| formula | case | method | remark | reaction threshold energy from thermochemistry at 0 K [eV] |
|---|---|---|---|---|
| the gas-phase dissociative electron attachment e⁻ + EtNH2 → NH2CH2CH2⁻ + H | parent molecule: ethylamine | PBE0-D3(BJ)//ωB97X-D3(BJ) | not checked against measurements | 4.04 |
| gas-phase dissociative electron attachment e⁻ + hfac → CF3CCHC(O)CF3⁻ + O | parent molecule: the neutral radical of the hexafluoroacetylacetonato ligand | ωB97M-V//ωB97X-D3(BJ) | not checked against measurements | 2.31 |
| gas-phase electron-impact dissociative ionization CF3OCF3 + e⁻ → F⁺ + CF3OCF2 + 2e⁻ | parent molecule: bis(trifluoromethyl) ether | B2GP-PLYP-D3(BJ)//ωB97X-D3(BJ) | this method's mean absolute error is over its lab check's limit | 22.63 |
| the gas-phase dissociative ionization e⁻ + SnEt2Cl2 → SnEt2Cl + Cl⁺ + 2 e⁻ | - | B2GP-PLYP-D3(BJ)//ωB97X-D3(BJ) | not checked against measurements | 16.92 |
| gas-phase dissociative electron attachment e⁻ + Nb(NtBu)H → Nb(NtBu)⁻ + H | - | PBE0-D3(BJ)//ωB97X-D3(BJ) | not checked against measurements | 1.98 |
| gas-phase dissociative ionization e⁻ + SiI(OMe) → Si(OMe)⁺ + I + 2 e⁻ | - | r²SCAN-D4//ωB97X-D3(BJ) | not checked against measurements | 9.54 |
| gas-phase dissociative ionization e⁻ + BH3(NHMe2) → BH3⁺ + HNMe2 + 2 e⁻ | - | PBE0-D3(BJ)//ωB97X-D3(BJ) | not checked against measurements | 13.35 |
| gas-phase dissociative electron attachment e⁻ + MgCl(OiPr) → MgCl⁻ + OiPr | - | ωB97M-V//ωB97X-D3(BJ) | not checked against measurements | 2.49 |
| dissociative attachment of a free electron to MoF(OH) (gas phase, products Mo(OH)⁻ and F) | - | ωB97M-V//ωB97X-D3(BJ) | not checked against measurements | 4.67 |
| the gas-phase dissociative ionization e⁻ + Mo(OEt) → Mo + OEt⁺ (rearranged) + 2 e⁻ | - | CCSD(T)//ωB97X-D3(BJ) | not checked against measurements | 9.38 |
| dissociative attachment of a free electron to NHF2 (gas phase, products NF2⁻ and H) | - | CCSD(T)//ωB97X-D3(BJ) | not checked against measurements | 2.04 |
| dissociative attachment of a free electron to BCl2(NH2) (gas phase, products BCl(NH2)⁻ and Cl) | - | PBE0-D3(BJ)//ωB97X-D3(BJ) | not checked against measurements | 4.61 |
| gas-phase dissociative electron attachment e⁻ + Ta(OMe)3 → Ta(OMe)2⁻ + OCH3 | - | r²SCAN-D4//ωB97X-D3(BJ) | not checked against measurements; a ground state's spin is unsure | 4.38 |
| gas-phase dissociative ionization e⁻ + CuF(vtms) → Cu(vtms)⁺ (rearranged) + F + 2 e⁻ | vtms: vinyltrimethylsilane | PBE0-D3(BJ)//ωB97X-D3(BJ) | not checked against measurements | 11.00 |
| the gas-phase ion-pair formation e⁻ + Ru(EtCp)Et(CO)2 → Ru(EtCp)(CO)2⁻ + C2H5⁺ + e⁻ | - | B2GP-PLYP-D3(BJ)//ωB97X-D3(BJ) | not checked against measurements | 8.32 |
| gas-phase electron-impact dissociative ionization MnOF + e⁻ → F⁺ + MnO + 2e⁻ | - | r²SCAN-D4//ωB97X-D3(BJ) | not checked against measurements | 22.15 |